Computed values

near-interface O vacancy with added SH, for a-HfO$_2$ on a-In$_2$O$_3$, 0.6 Å into the amorphous In2O3 from interface 1
functional: r²SCAN
remark: one site in one model; a metastable level in HSE06; the glass itself may hold the carrier; the passivant doesn't stay bonded at the defect; the same calculation in HSE06 missed its lab check
(+2/+1) charge transition level above the VBM of amorphous In$_2$O$_3$: 0.25 eV